First-principles data

Task: estimate the HSE06 (relaxed in HSE06) result for interstitial H in amorphous In-Ga-O with an In/Ga atomic ratio of 2/1 (averaged across samples, EF at the CBM, relative to half the H₂ energy) (remark: a learned potential made the glass; not checked against measurements).
Answer: formation energy at the most stable site in charge state +1 -1.24 eV and lowest formation energy over sites at charge -1, considering only hydride configurations at -1 0.93 eV

Task: estimate the HSE06 on r²SCAN geometries result for a Zn atom (bonded to 4 O; 3.86 Å from the defect) at interstitial H (charge +1; as a hydroxyl; nearest metals In at 2.4 Å, In at 2.6 Å, Ga at 2.9 Å, In at 3.0 Å and Ga at 3.1 Å) in amorphous InGaZnO₄ (a-InGaZnO₄) (remark: such values missed their lab check; a learned potential made the glass).
Answer: C_Q(⁶⁷Zn) 16.7 MHz

Q: What does HSE06-D3(BJ)//r²SCAN+rVV10 give for the etch step (*Si)SiF3 + HF(g) + NH3(g) → *SiH + NH3(g) + SiF4(g) (HF breaking the last Si-Si back bond, with NH3 as the proton's relay; once the site has reacted with 2 HF) on Si(111) with one H on each top Si atom (1.15 nm² supercell) (remark: not checked against measurements)?
A: The E_coads of both molecules before reaction (negative if bound) is -0.90 eV, the energy change of reaction, separated reactants to products after desorption is -1.55 eV, the reaction energy before product desorption, relative to the separated reactants is -1.97 eV and the desorption energy (E_des) of both product molecules is 0.42 eV.

Q: What does PBEsol + Kubo-Greenwood give for Si randomly substituted for W in WC (P-6m2) (concentration 24% on the tungsten sublattice, 11.8 per 100 sites overall, frozen ions, orientationally averaged) (remark: not checked against measurements; the true value may be far higher, owing to localization; some light atoms bonded to each other)?
A: The residual electrical resistivity is 399 uOhm cm and the ρ_res/c (c = defect concentration) is 34 μΩ cm per % of sites.